Computed values

According to r2SCAN, H_i in a-In-Sn-Zn-O (In:Sn:Zn = 1:1:1) (mean value for oxygen sites that each bond to 3 indium atoms) (remark: a learned potential made the glass; not checked against measurements) has an energy relative to the average O site, charge +1 of -0.26 eV.